{"compound": "amorphous InGaZnO4 of low density (5.53 g/cm³)", "system": "In atom (neighbours O at 2.08, 2.09, 2.10, 2.11 and 2.23 Å; nearest metal Zn at 3.12 Å; 4.37 Å from the defect) at an O vacancy holding one H (charge 0; as H on metal; the missing O was bonded to 3 In and 1 Ga; nearest metals Ga at 1.9 Å, In at 2.6 Å, In at 2.6 Å, In at 3.2 Å and Ga at 3.2 Å)", "method": "LAK on r2SCAN geometries", "remark": "a learned potential made the glass; this form is never the stable one in HSE06", "net s spin on the atom (in its PAW sphere) [electrons]": 0.001, "net p spin on the atom (in its PAW sphere) [electrons]": 0.001, "net d spin on the atom (in its PAW sphere) [electrons]": 0.001}